Calculated properties

Within r2SCAN+rVV10, hexagonal La₅CuBi₃ intermetallic (space group P6₃/mcm, No. 193) is found to have a volume of 31.1 Å³/atom.